DFT results

Calculations on an As_S center (site 2 of 7) in trigonal TiSn3S7Te in P3m1 (1 in 21) with DFT (PBEsol) (remark: doubtful: it includes the strain energy of another functional's geometry) yield a ΔE_sub of 1.8 eV. Calculations on a Li_Co center (site 1 of 2) in monoclinic Co3Se4O10Cl2 in C2/m (1 in 6) with r2SCAN+rVV10 (remark: doubtful: it includes the strain energy of another functional's geometry) yield a ΔE_sub of -1.5 eV. With DFT (PBEsol), we obtain for a Se_I center (site 1 of 2) in rhombohedral RbKSr2I6 (rubidium potassium strontium iodide) in R3 (1 in 18) a ΔE_sub of 2.4 eV. Calculations on a Li_Bi center in anti-ThCr2Si2-type La2BiO2 (1 in 5) with vdW-DF3-opt1 (remark: doubtful: it includes the strain energy of another functional's geometry) yield a ΔE_sub of 1.4 eV. Calculations on Sn substituting for Zn (site 3 of 5) in Zn15In in P-6m2 (1 in 45) with MACE-MPA-0 (machine-learned potential) yield a ΔE_sub of 0.6 eV. Calculations on As substituting for N in In6NP5 in P3m1 (1 in 4) with MS1 (remark: doubtful: it includes the strain energy of another functional's geometry) yield a ΔE_sub of -2.1 eV. With r2SCAN meta-GGA, we obtain for Ga substituting for Zn in BeZn3Te4 in P-43m (1 in 12) a ΔE_sub of 1.5 eV. Calculations on an As_N center (next to 4 Sc and 2 Y) in monoclinic Y2Sc3InN6 (yttrium scandium indium nitride) in P2/m (1 in 12) with SOGGA (remark: doubtful: it includes the strain energy of another functional's geometry) yield a ΔE_sub of 3.6 eV. Calculations on a Pb_Al center in tetragonal MnAlSi (manganese aluminum silicide) in P4/nmm (1 in 8) with DFT (PBEsol) yield a ΔE_sub of 1.9 eV. With HSE06 hybrid DFT, we obtain for a Se_Mg center in magnesium metasilicate post-perovskite (1 in 6) a ΔE_sub of 8.5 eV. With MS1, we obtain for Sr substituting for Na (site 2 of 2) in Na2CdSnS4 in I-4 (1 in 8) (remark: doubtful: it includes the strain energy of another functional's geometry) a ΔE_sub of -0.5 eV. Calculations on a Na_Ge center in rutile germanium(IV) oxide in P4_2/mnm (1 in 16) with HSE06 hybrid DFT yield a ΔE_sub of 9.1 eV. With WC, we obtain for a Sn_Ga center (5-fold site) in rhombohedral gallium sesquioxide in R3m (1 in 14) (remark: doubtful: it includes the strain energy of another functional's geometry) a ΔE_sub of 2.1 eV. Calculations on Ta substituting for Cu in CuBC4N4 in P-43m (1 in 4) with r2SCAN+rVV10 yield a ΔE_sub of 1.8 eV. Calculations on an I_S center (site 3 of 3) in orthorhombic Cd6S5Se in Pmmm (1 in 20) with r2SCAN meta-GGA yield a ΔE_sub of 0.7 eV. Calculations on a Nb_Zr center in trigonal Zr2N2Te in P-3m1 (1 in 12) with r2SCAN meta-GGA yield a ΔE_sub of 2.1 eV.